Simulation summary

Calculations on a neutral Hg(Zn) center in trigonal ZnHg2S2Se (P3m1, #156) (24-atom cell, chemical potentials of the pure elements) with LAK (remark: doubtful: it includes the strain energy of another functional's geometry) yield a ΔEf of 1.7 eV.
With DFT-LDA, we obtain for a neutral S(Mo) center (next to 6 S) in trigonal ordered MoS1.5Se0.5 (P3m1, #156) (24-atom cell, chemical potentials of the pure elements) (remark: doubtful: it includes the strain energy of another functional's geometry) a ΔEf of 6.1 eV.